At the rigid-ion Morse (force field) level, NiGeO₃ [R3̄, No. 148] (R-3 order with 62% unlike pairs) (remark: not the ground state) shows an elastic constant C11 of 260.0 GPa, an elastic constant C12 of 225.1 GPa, an elastic constant C13 of 91.66 GPa, an elastic constant C33 of 294.3 GPa, an elastic constant C44 of 43.98 GPa and a highest zone-centre vibration of the computed cell of 874.3 cm⁻¹.

At the HSE level, CuPtAgAl [F4̄3m, No. 216] (remark: doubtful: the cell is unstable against strain in DFT) shows an elastic constant C11 of 127.1 GPa, an elastic constant C12 of 161.9 GPa and an elastic constant C44 of 52.32 GPa.

According to SevenNet-l3i5 (machine-learned potential), BeCd₅S₆ [P3m1, No. 156] has an elastic constant C11 of 52.26 GPa, an elastic constant C12 of 60.56 GPa, an elastic constant C13 of 41.91 GPa, an elastic constant C33 of 106.0 GPa and an elastic constant C44 of 11.95 GPa.

According to SevenNet-0 (machine-learned potential), Rh2AgGe [Fm-3m] has an elastic constant C11 of 196.5 GPa, an elastic constant C12 of 173.5 GPa and an elastic constant C44 of -11.42 GPa.

According to PET-OMat-S (machine-learned potential), LiIBr₂ [R3̄m, No. 166] has an elastic constant C11 of 17.05 GPa, an elastic constant C12 of 7.56 GPa, an elastic constant C13 of 10.04 GPa, an elastic constant C33 of 79.44 GPa and an elastic constant C44 of 1.11 GPa.

According to MACE-MPA-0 (machine-learned potential), Ti3Al2Cu [P-3m1] has an elastic constant C11 of 186.9 GPa, an elastic constant C12 of 82.10 GPa, an elastic constant C13 of 47.21 GPa, an elastic constant C33 of 235.8 GPa and an elastic constant C44 of 19.90 GPa.

At the MACE-MPA-0 (machine-learned potential) level, BiMoN2 [R-3m] (remark: doubtful: it relaxed to a cell whose proportions differ from the given one's by over 8%) shows an elastic constant C11 of 141.7 GPa, an elastic constant C12 of 94.08 GPa, an elastic constant C13 of 116.0 GPa, an elastic constant C33 of 240.1 GPa and an elastic constant C44 of -27.84 GPa.

According to MACE-MPA-0 (machine-learned potential), Y₂Ni₃SnGe₄ [P4̄m2, No. 115] has an elastic constant C11 of 142.2 GPa, an elastic constant C12 of 60.83 GPa, an elastic constant C13 of 79.92 GPa, an elastic constant C33 of 176.2 GPa and an elastic constant C44 of -74.67 GPa.

According to r²SCAN, B2 NpTe (remark: doubtful) has an elastic constant C11 of 99.70 GPa, an elastic constant C12 of 86.81 GPa and an elastic constant C44 of -1.79 GPa.

According to GGA-PBEsol, KIF [I4/mmm, No. 139] has an elastic constant C11 of 37.40 GPa, an elastic constant C12 of 4.23 GPa, an elastic constant C13 of 13.76 GPa, an elastic constant C33 of 75.03 GPa and an elastic constant C44 of -2.24 GPa.

According to SevenNet-l3i5 (machine-learned potential), IrSi [Pm-3m] (remark: doubtful: the cell is unstable against strain in DFT) has an elastic constant C11 of 249.4 GPa, an elastic constant C12 of 254.3 GPa and an elastic constant C44 of 12.10 GPa.

At the PET-OMat-S (machine-learned potential) level, YbTaO4 [I41/amd] shows an elastic constant C11 of 238.9 GPa, an elastic constant C12 of 81.38 GPa, an elastic constant C13 of 85.12 GPa, an elastic constant C33 of 242.6 GPa and an elastic constant C44 of -2.24 GPa.